## Bi6PoO12 (space group R-3, No. 148)
r²SCAN results
enthalpy of formation: -1.2 eV per atom

## Bi2O5 (space group C2/c)
r2SCAN+rVV10 results
enthalpy of formation: -0.8 eV per atom

## LuB3O6 (space group Cc, No. 9)
r²SCAN results
enthalpy of formation: -2.9 eV per atom

## Cu3TaTe4 (space group Pc, No. 7)
r²SCAN results
enthalpy of formation: 0.0 eV per atom

## MgGa2Te2Se2 (space group C2, No. 5)
r2SCAN+rVV10 results
enthalpy of formation: -0.7 eV per atom

## ZrMoGe4 (space group P4/mmm, No. 123)
GGA-PBEsol results
enthalpy of formation: -0.3 eV per atom

## WOs3 (space group P63/mmc)
r²SCAN results
enthalpy of formation: 0.0 eV per atom

## VO(PO4) (space group Imm2, No. 44)
r²SCAN results
enthalpy of formation: -2.4 eV per atom
observed: VO(PO4) (phase not stated): formation enthalpy -1658.5 kJ/mol (298 K)